First-principles data

| Crystal | Symmetry | Case | Functional | Remark | Result | experiment |
|---|---|---|---|---|---|---|
| Hf1 Nb1 O6 Pb2 | R3m | at 9 GPa | PET-MAD-S 1.6 (machine-learned potential) | - | volume 13 A^3/atom | - |
| C1 Si3 Sn2 | P3m1 | +1.5% biaxial strain in the (0001) plane | DFT (r2SCAN) | - | lattice parameter a 3.937 Å; unit cell dimension c 9.590 Å; theoretical density 4.305 g/cm3; average nearest-neighbour interatomic distance 2.225 Å; smallest first-neighbour distance of carbon 1.899 Å; maximum first-shell bond length around carbon 1.899 Å | - |
| Hf1 Mo1 N2 | Imm2 | -1% uniaxial strain along [100] | DFT (PBE) | - | density of states within about 0.2 eV of the Fermi energy 0.364 states/eV per atom; energy relative to the unstrained structure 1.500 meV atom⁻¹; tension-positive uniaxial stress -4.044 GPa | - |
| In2GaP3 | I-4m2 | -3% biaxial strain in the (110) plane | DFT (PBEsol) | - | lattice parameter a 4.049 Å; unit cell dimension c 16.74 Å; theoretical density 4.755 g/cm3; average nearest-neighbour interatomic distance 2.437 Å; smallest first-neighbour distance of gallium 2.374 Å; maximum first-shell bond length around gallium 2.374 Å | - |
| TaNb2BiO10 | P-4 | - | PET-OMat-S+D3(BJ) (machine-learned potential) | - | volume 14 A^3/atom | - |
| Ag2TaNbO6 | R-3 | - | SevenNet-0 (machine-learned potential) | - | bulk modulus B 165 GPa | - |
| ordered In0.5Ga0.5YN2 | P-42m | +1.5% biaxial strain in the (100) plane, other dimensions held | PBE0@PBE | - | calculated band-gap energy 2.2 eV | - |
| polar orthorhombic hafnium oxide | Pca21 | +3% biaxial strain in the (001) plane | DFT (PBEsol) | doubtful | harmonic mean of the directional hole effective masses 1.994 m0 | - |
| Pb | Fm-3m | - | DFT (PBE) | - | density of states within about 0.2 eV of the Fermi energy 0.521 states/eV per atom; avg. Fermi velocity v_F 13.57 10⁵ m/s; Hill shear modulus 10.53 GPa; polycrystalline Young's modulus (Hill) 29.05 GPa; elastic modulus C11 47.45 GPa; elastic modulus C12 36.47 GPa | shear modulus = 5.5 GPa (typical value), Young's modulus = 16 GPa (fcc, 298 K), C11 = 49.5 GPa (single crystal), C12 = 39.2 GPa (fcc, 298 K) |
| N3 Ta2 W1 | P-62m | - | DFT (PBE) | - | wavenumber of the lowest-lying optical phonon at the Brillouin zone centre (negative if imaginary) 143.9 1/cm | - |
| C2 Si1 Ti1 | P63mc | +3% uniaxial strain along [0001] | DFT (PBE) | doubtful | average ε_∞ 13.11; direction-averaged n(0) 3.621 | - |
| Nb1 Pt1 S4 | C2/m | at 1 GPa | PBE+D3(BJ) | - | density of states within about 0.2 eV of the Fermi energy 0.620 states/eV per atom | - |